Crystal & Symmetry & System & Method & γ_surf [J m⁻²] \\
\hline
Be3ZnO4 & I-42m & (100) surface plane, 6.0 Å slab & r²SCAN+D3(BJ)-ATM & 3.4 \\